Simulation summary

DFT-r2SCAN run on RbPO2F2 in Pnma finished: electron m* (∥ a) = 0.52 m0, effective mass of electrons along the crystallographic c axis = 0.55 m0, conduction-band effective mass along b = 0.58 m0